1. bismuth oxyselenide (#139): DFT (r2SCAN) shear modulus (VRH average) 26.67 GPa, polycrystalline Young's modulus (Hill) 72.58 GPa, stiffness matrix element C11 167.3 GPa, stiffness matrix element C12 76.04 GPa, stiffness matrix element C13 45.46 GPa, stiffness matrix element C33 128.2 GPa [observed: Young's modulus 59.9 GPa]
2. Y3ScAu4 (#123): PET-OMat-S (machine-learned potential) shear modulus (VRH average) 24.92 GPa, polycrystalline Young's modulus (Hill) 68.16 GPa, stiffness matrix element C11 107.2 GPa, stiffness matrix element C12 72.91 GPa, stiffness matrix element C13 74.34 GPa, stiffness matrix element C33 114.4 GPa